Calculated properties

Crystal & Space group & Theory & Principal EFG component V$_{zz}$ at the Bi site [×10²¹ V/m²] & Asymmetry parameter of the electric field gradient at Bi & Magnitude of the Bi quadrupole coupling constant [MHz] & Highest ν$_{NQR}$(Bi) [MHz] & Principal EFG component V$_{zz}$ at the P site [×10²¹ V/m²] & Asymmetry parameter of the electric field gradient at P \\
\hline
bismuth monophosphide (BiP) & C2/m & r2SCAN+rVV10 & 16.3 & 0.48 & 167 & 27.3 & -5.84 & 0.36 \\